NbOsB in No. 51 | r²SCAN | ρ: 13.23 g/cm^3 | E_compound − E_competing phases: 21 meV atom⁻¹ | energy of cohesion: 7.48 eV/atom | DOS at the Fermi level: 0.44 per eV per atom
BiHf2TaO8 in P2 | r²SCAN | ρ: 9.39 g/cm^3 | E_compound − E_competing phases: 55 meV atom⁻¹ | energy of cohesion: 6.87 eV/atom
C2N2S in No. 63 | r2SCAN+D4 | ρ: 1.47 g/cm^3 | E_compound − E_competing phases: 666 meV atom⁻¹
Li2BaSn in No. 59 | PBE | ρ: 3.92 g/cm^3 | E_compound − E_competing phases: -31 meV atom⁻¹ | energy of cohesion: 2.55 eV/atom | DOS at the Fermi level: 0.11 per eV per atom
Cu2Mn3O8 in No. 12 | r²SCAN | ρ: 5.36 g/cm^3 | E_compound − E_competing phases: 16 meV atom⁻¹ | energy of cohesion: 4.70 eV/atom; vs experimental value: density 5.23 g/cm³ (monoclinic, single crystal, directly measured density, not X-ray)
Li2AgBiO4 in No. 15 | r²SCAN | ρ: 6.46 g/cm^3 | energy of cohesion: 3.64 eV/atom | DOS at the Fermi level: 0.04 per eV per atom
LuRuB2 in No. 62 | r²SCAN | ρ: 10.42 g/cm^3 | E_compound − E_competing phases: -16 meV atom⁻¹ | energy of cohesion: 6.46 eV/atom | DOS at the Fermi level: 0.58 per eV per atom
ZnNi2O4 in No. 141 | PBE | ρ: 5.79 g/cm^3 | E_compound − E_competing phases: -5 meV atom⁻¹ | energy of cohesion: 4.27 eV/atom | DOS at the Fermi level: 0.56 per eV per atom
SrMgSe2 in No. 166 | r²SCAN | ρ: 4.41 g/cm^3 | E_compound − E_competing phases: 64 meV atom⁻¹ | energy of cohesion: 4.00 eV/atom
cesium tin iodide in No. 62 | r2SCAN+rVV10 | ρ: 4.61 g/cm^3 | E_compound − E_competing phases: 15 meV atom⁻¹ | energy of cohesion: 2.78 eV/atom
ReNi in Pmma | PBE | ρ: 15.86 g/cm^3 | E_compound − E_competing phases: 47 meV atom⁻¹ | energy of cohesion: 6.33 eV/atom | DOS at the Fermi level: 0.83 per eV per atom
SrIrSn3 in No. 107 | PBE | ρ: 7.99 g/cm^3 | E_compound − E_competing phases: 12 meV atom⁻¹ | energy of cohesion: 4.16 eV/atom | DOS at the Fermi level: 0.35 per eV per atom
MgBe2Sb2 in No. 164 | r²SCAN | ρ: 4.69 g/cm^3 | energy of cohesion: 2.92 eV/atom | DOS at the Fermi level: 0.045 per eV per atom
Cs2K4SbP in R-3m | r2SCAN+rVV10 | ρ: 3.33 g/cm^3 | energy of cohesion: 1.92 eV/atom
K2Sr5O6 in No. 166 | r2SCAN+rVV10 | ρ: 4.21 g/cm^3 | energy of cohesion: 4.78 eV/atom
Li2ZnF4 in No. 65, spin-paired calculation | r2SCAN+U | ρ: 3.56 g/cm^3